Simulation summary

FeB-type HfSi (Pnma), (100) surface, 6.8 Å film / PBE (remark: doubtful: it includes the strain energy of another functional's geometry) / surface energy 2.43 J m-2
ZnSiN2 (P3m1), (11-20) surface, 10.7 Å film / PET-MAD-S 1.6 (machine-learned potential) / surface energy 1.14 J m-2
tetragonal AlGaBiInSb4 (#82), (100) surface, film 12.8 angstroms in thickness / PBEsol / surface energy 0.28 J m-2
cubic PdSe2, (001) surface, film 6.3 angstroms in thickness / PET-OMat-S (machine-learned potential) / surface energy 0.19 J m-2